Task: estimate the HSE06 hybrid DFT result for Ca on Ga's site next to interstitial Li in wurtzite GaN (space group P63mc) (charge +1, spin 1/2, about Cs symmetry, nucleus: Ga with 4 N at 1.92 to 1.96 Å, 1.96 Å from the atom with the most spin, mean of 2 alike) (remark: the isotropic part lacks core polarization).
Answer: gallium-69 contact hyperfine constant -90.4 MHz and b(⁶⁹Ga) (axial hf term, A∥ = a + 2b) -1.41 MHz

Q: What does DD-PBE0 on HSE06 geometries give for the lithium-calcium pair (Liᵢ–Ca_Ga) in monoclinic gallia (charge +1, spin 1/2, on the Ga site with 6 O at a mean 2.00 Å, about C1 symmetry, nucleus: Ga with 6 O at 1.94 to 2.07 Å, 2.07 Å from the atom with the most spin) (remark: the isotropic part lacks core polarization)?
A: The gallium-69 contact hyperfine constant is -43.1 MHz and the b(⁶⁹Ga) (axial hf term, A∥ = a + 2b) is -0.49 MHz.